PBEsol gives rhombohedral NiSnTe2 in R-3m, #166 a phonon-limited resistivity at 300 K of 16 μΩ cm.